Formula  Space group  Functional  Remark  Energy of mixing ΔE_mix (reference states: Hf3GeO8 and Si3GeO8, both in space group C2/m) [meV/atom]
Hf2SiGeO8  P-1  PW91  doubtful: it includes the strain energy of another functional's geometry  64.64